rhombohedral Cu3Si2 (R-3m), +2.25% shear strain between [0001] and [1-100] by HSE06 hybrid DFT => calculated band-gap energy 0.00 eV
tetragonal RhCuAl6 (P4/mmm) by HSE06 hybrid DFT => calculated band-gap energy 0.00 eV